r2SCAN+U gives GeIn7O28V8 (No. 1) a heat of formation of -2.2 eV atom⁻¹.
r2SCAN+rVV10 predicts that Sc3TiO6 (Ia-3) has a calculated density of 4.00 g/cm3, a ΔE vs. competing phases of 22 meV per atom and an E_coh of 7.19 eV atom⁻¹.
hybrid DFT (HSE06) gives In2SnTe (No. 122) a calculated smallest direct band-gap energy Eg,dir of 0.23 eV, a calculated band gap including spin-orbit coupling of 0.00 eV, a calculated density of 5.41 g/cm3 and a ΔE vs. competing phases of 16 meV per atom.
r2SCAN+rVV10 predicts that Bi2La4O (No. 129) has a heat of formation of -1.6 eV atom⁻¹.